First-principles data

bare AlN(10-10), C atom (in C3H9Si; bonded to 3 H and Si; one of 2 alike) of the adsorbed product of the step SiMe3(NMe2) → SiMe3* + NMe2*, coverage 1.08 per nm² | r2SCAN ΔSCF on r2SCAN+rVV10 geometries (remark: not checked against measurements; the product may have lower forms) | initial-state part of the C 1s shift (relative to C bonded to 3 H and Si in gaseous SiMe3(NMe2)): 0.26 eV
a-In-Ga-O (cation ratio In:Ga = 1:5), O atom (bonded to 3 Ga at 1.88 to 1.90 Å) (the lower in coupling of 2 such), defect-free, quenched sample 7 | r2SCAN with semicore states (remark: such values missed their lab check; a learned potential made the glass) | quadrupole coupling C_Q of ¹⁷O: 5.08 MHz
additional rhodium atom in the amorphous Al2SiO5 matrix, charge 0, mean over cells' lowest sites | r²SCAN (remark: a learned potential made the glass) | Bader charge of Rh: -0.06 e | net spin moment: 1 μB
amorphous In-Ga-Zn-O (In:Ga:Zn = 3:2:1), O atom (bonded to 1 Ga and 2 Zn; to 1 In, 1 Ga and 2 Zn without the defect; 2.71 Å from the defect) at interstitial H (charge -1; as H on metal; nearest metals In at 1.8 Å, Zn at 2.1 Å, Ga at 2.7 Å, Zn at 3.1 Å and Ga at 3.5 Å) | LAK on r2SCAN geometries (remark: such values missed their lab check; a learned potential made the glass; usually not the lowest form at this charge) | quadrupole coupling C_Q of ¹⁷O: 4.51 MHz
fivefold-coordinated site on the α-AlF3 (01-12) surface, ligand transfer F* + Zn(CH3)2 → CH3* + ZnF(CH3), which hands CH3 to a top Al atom (originally bonded to 5 F), 1.92 nm² cell | r2SCAN+rVV10 (remark: this method missed its lab check on barriers; no saddle was found) | activation barrier (from the adsorbed state): 2.87 eV
S at the (11-22)[1-100] symmetric tilt grain boundary of hcp Ru, one solute atom per 0.95 nm² | r²SCAN (remark: only its sign was checked against measurements; the host has moments that may be an artifact) | Rice-Wang change in the work of separation per solute atom (negative if embrittling) (solute at its most stable site on either fracture surface): -4.07 eV | change in the work of separation per area (solute at its most stable site on either fracture surface): -0.69 J/m²
hydroxylated monoclinic ZrO2(001) slab carrying 7.5 bridging OH groups per square nanometer, band of the O-H stretch of OH bonded to two Zr (one mode per cell) at the reacting site before the step O-H* + SiMe3(NMe2) → O-SiMe3* + HNMe2, 1.1 nm² cell | rev-vdW-DF2 | mean length of the stretching bonds: 0.972 Å
gaseous WO2Me, name: methyldioxotungsten | binary-encounter-Bethe (BEB) theory on G0W0 levels//ωB97X-D3(BJ) (remark: not checked against measurements) | total electron-impact ionization cross section at 70 eV: 11.0 Å² | total electron-impact ionization cross section at 100 eV: 11.0 Å² | total electron-impact ionization cross section at 200 eV: 9.06 Å² | total electron-impact ionization cross section at 500 eV: 5.50 Å² | total electron-impact ionization cross section at 1000 eV: 3.38 Å²